Calculated properties

At the r²SCAN level, Pd3PtCu2 (space group Cmmm) shows a states at the Fermi level per eV per atom of its element (Pd 4d) of 1.13, a states at the Fermi level per eV per atom of its element (Pt 5d) of 1.42 and a states at the Fermi level per eV per atom of its element (Cu 3d) of 0.34.